formula; space group; system; functional; directionally averaged hole effective mass (harmonic mean) [m_0]; elastic strain energy [meV/atom]; axial stress under uniaxial loading (tensile positive) [GPa]
zincblende Si₀.₅Ge₀.₅; F4̄3m; under uniaxial strain of +1% in the [001] direction; OFR2; 0.166; 0.661; 1.157